First-principles data

| Crystal | Case | Functional | Remark | Electric quadrupole coupling constant C_Q of the O-17 nucleus [MHz] |
|---|---|---|---|---|
| amorphous InGaZnO4 generated with a cooling rate of 270 K/ps | O atom (bonded to 1 In, 1 Ga and 1 Zn at 1.82 to 2.24 Å), no defects, quench #7 | LAK on r2SCAN geometries | such values missed their lab check; a learned potential made the glass | 5.31 |